[PET-OMat-S (machine-learned potential)] NiCuLa₂Sb₂ [#187] (remark: without LO-TO splitting): top zone-centre optical mode = 207 cm-1
[PET-MAD-S 1.6 (machine-learned potential)] In₂Au₂MgCa [#164]: Voigt–Reuss–Hill shear modulus = 20.69 GPa, polycrystalline Young's modulus (Hill) = 55.80 GPa, stiffness matrix element C11 = 128.1 GPa, stiffness matrix element C12 = 86.66 GPa, stiffness matrix element C13 = 32.13 GPa, stiffness matrix element C33 = 62.68 GPa
[HSE06] half-Heusler SnCoNb: calculated lowest direct bandgap = 1.689 eV
[PET-OMat-S (machine-learned potential)] Zn2TaN3 [Cmc21]: volume per atom = 13.0 Å³ per atom